DFT results

With r2SCAN+SOC, we obtain for the (100) surface of SrCuGaSi2 (I-4m2) (4.3 Å film) a work function φ of 3.54 eV. Calculations on Sb4SiS8 (F-43m) with DFT-PBEsol yield a mean atomic volume of 25.2 Å³/atom. With DFT-r2SCAN, we obtain for a (1 1 0)-oriented surface of VPdAu (I4mm) (film 5.8 angstroms in thickness) a D(E) averaged from about 0.2 eV below to about 0.2 eV above E_F of 0.854 states/eV per atom. With BLYP, we obtain for Pt6NbAl8 (P-31m) (far pair) a D(E) averaged from about 0.4 eV below to about 0.4 eV above E_F of 0.378 states/eV per atom. With DFT-r2SCAN, we obtain for Pb4SnS4Se (Cm) (remark: doubtful) a conduction-band effective mass of 0.16 mₑ. With DFT (LDA), we obtain for the neutral K_i defect in Cu3AsS4 (P-43m) (32-atom supercell, elemental reference states) (remark: doubtful: it includes the strain energy of another functional's geometry) a formation energy E_f of 0.91 eV. Calculations on the neutral Vac_Mo defect (next to 6 S) in MoVS3Se (P3m1) (supercell size: 36 atoms) with HSE06+D3(BJ) yield a D(E) averaged from about 0.4 eV below to about 0.4 eV above E_F of 0.062 states/eV per atom, a spin polarization near the Fermi level of 31.29 %, a M_tot per cell of 6 Bohr magnetons and a largest local magnetic moment (spin contribution) of 1.123 Bohr magnetons. With DFT (LDA), we obtain for the (0001) surface of Fe2Co2Al (R-3m) (12.4 Å film) a D(E) averaged from about 0.2 eV below to about 0.2 eV above E_F of 0.568 states/eV per atom, a spin polarization near the Fermi level of -21.32 % and a largest local magnetic moment (spin contribution) of 2.711 Bohr magnetons. Calculations on the neutral Mn_Fe defect in Sc2Mn3Fe (P6_3/mmc) (supercell size: 36 atoms) with HSE12 yield a D(E) averaged from about 0.4 eV below to about 0.4 eV above E_F of 0.508 states/eV per atom, a spin polarization near the Fermi level of -47.29 %, a M_tot per cell of 65.58 Bohr magnetons and a largest local magnetic moment (spin contribution) of 3.748 Bohr magnetons. Calculations on a (11-20)-oriented surface of BaSrPtSi (R3m) (film 4.3 angstroms in thickness) with DFT-HSE06 (remark: doubtful: it includes the strain energy of another functional's geometry) yield a surface energy per unit area of 0.59 J m-2. Calculations on a (10-10) film of TaCrAlC (≈8-Å-thick layer with the outermost Al substituted by Si, indices in the ordered crystal's lattice basis) with HISS (remark: doubtful) yield a work function φ of 4.42 eV. With DFT-HSE06, we obtain for a (1 0 0)-oriented surface of CoNi3Al3 (Imm2) (film 4.0 angstroms in thickness) a calculated band gap of 0.00 eV. Calculations on Al substituting for Cu in CuPbF6 (P-1) (1 in 4) with r2SCANh yield a M_tot per cell of 2 Bohr magnetons and a largest local magnetic moment (spin contribution) of 0.817 Bohr magnetons. With DFT-HSE06, we obtain for the neutral W_Te defect (site 2 of 2) in W2SSeTe2 (P3m1) (supercell size: 24 atoms) a calculated widest DOS gap near the Fermi level E_F of 0.436 eV and a calculated gap between the highest occupied and lowest unoccupied levels of 0.000 eV. Calculations on L12 ZnPt3 (Pm-3m) with DFT-HSE06 yield a Hill-averaged Poisson ratio of 0.345, a longitudinal sound velocity v_l (polycrystalline) of 4.319 km s⁻¹, a shear sound speed (polycrystalline) of 2.103 km s⁻¹ and a Θ_D (elastic) of 287.0 K. Calculations on Y3O (P6322) with HISS yield a D(E) averaged from about 0.4 eV below to about 0.4 eV above E_F of 0.918 states/eV per atom. With PET-OMat-S (machine-learned potential), we obtain for the (100) surface of MnCr2TaO8 (Cmmm) (9.5 Å film) (remark: not the ground state) a surface energy per unit area of 0.71 J m-2. With DFT-PBEsol, we obtain for the (010) surface of GdSn2 (Cmcm) (8.1 Å film) a D(E) averaged from about 0.2 eV below to about 0.2 eV above E_F of 0.793 states/eV per atom, a spin polarization near the Fermi level of -32.97 % and a largest local magnetic moment (spin contribution) of 6.835 Bohr magnetons. With optB86b-vdW, we obtain for Ti4CuGaN2 (P-6m2) a D(E) averaged from about 0.4 eV below to about 0.4 eV above E_F of 0.588 states/eV per atom. Calculations on FeSN (Pmn21) with HSE03 yield a net magnetization of 0.33 μB per atom. With rev-vdW-DF2, we obtain for a (1 1 0)-oriented surface of RuZn4 (I4/m) (film 13.2 angstroms in thickness) a D(E) averaged from about 0.2 eV below to about 0.2 eV above E_F of 0.388 states/eV per atom. With rMS-RPBEl, we obtain for Co5Ag3 (P3m1) (remark: doubtful: it includes the strain energy of another functional's geometry) an E_f of 0.26 eV/atom. With DFT-r2SCAN, we obtain for the (110) surface of RhCo2Ni (P4mm) (3.6 Å film) a D(E) averaged from about 0.2 eV below to about 0.2 eV above E_F of 0.887 states/eV per atom, a spin polarization near the Fermi level of -62.70 % and a largest local magnetic moment (spin contribution) of 2.137 Bohr magnetons. With DFT-HSE06, we obtain for Ti2MoCo (Fm-3m) a D(E) averaged from about 0.4 eV below to about 0.4 eV above E_F of 0.504 states/eV per atom.